Computed values

When a surface Ru atom (bonded to O and 9 Ru, and to Ga of the adsorbate; 1.1 Å below the adsorbate-free surface's top heavy atom; one of 3 alike) beside reacted GaMe3 (split into CH3Ga (on Ru) and 2 × CH3 (on Ru)) on O(2×2)/Ru(0001) surface with hcp-site O at 1/4 ML coverage (0.99 nm⁻² coverage) is calculated with RPBE ΔSCF on r2SCAN+rVV10 geometries (remark: its lab check passed, but had no case like this; other products may be lower), the Ru 3d5/2 binding energy (referenced to the Fermi level, calibrated to one measured line) is 279.88 eV and the Ru 3d5/2 core-level shift with respect to the substrate line is -0.11 eV.